{"formula": "a free-standing (-111) film of 6 cation layers cut from monoclinic (P21/c) ZrO2", "case": "with 2 H2O taken up on each face, doped with 1 Al for Zr and 1 interstitial H per 44 Å² cell, dopants in the second cation layer", "xc": "PBEsol on r2SCAN+rVV10 geometries", "remark": "not checked against measurements", "Al solution energy with α-Al2O3 and H2O as reactants and monoclinic ZrO2 as product [eV per Al]": 0.902}